{"compound": "NiZnAs", "space_group": "F-43m", "method": "PET-OMat-S (machine-learned potential)", "cell volume per atom [A^3/atom]": 15.3}